Task: estimate the SCAN+rVV10 result for a neutral Ca vacancy (8-fold site) in Ca2AlGeAs in P-1 (30-atom cell).
Answer: computed E$_{LUMO}$ − E$_{HOMO}$ 0.000 eV

Q: What does HSE06 give for ZnCuP$_{2}$O$_{7}$ in #5?
A: The computed E$_{LUMO}$ − E$_{HOMO}$ is 3.523 eV and the largest single-site spin moment (m$_{max}$) is 0.813 Bohr magnetons.

Task: estimate the vdW-DF-cx+U result for mercury replacing silver (HgAg) in FeAgRb$_{2}$F$_{6}$ in #225 (1-in-4 replacement) (remark: not the ground state).
Answer: computed E$_{LUMO}$ − E$_{HOMO}$ 0.225 eV

Task: estimate the r2SCAN result for Ru substituting for Si in β-Y2Si2O7 in C2/m (25% Ru).
Answer: computed E$_{LUMO}$ − E$_{HOMO}$ 1.459 eV